First-principles data

At the r2SCAN level, Li3Sn (P63/mmc) shows a flat-surface solar absorptance of 52 %, a LSPR quality factor −ε′/ε″ (λ = 555 nm) of 0.00, an optical reflectance for 555 nm light of 25 %, a luminous transmittance in daylight (10 nm film) of 56 %, a variation of reflectance R with polarisation at 555 nm of 15 points and a ratio of the second-largest to the largest principal plasma energy of 1.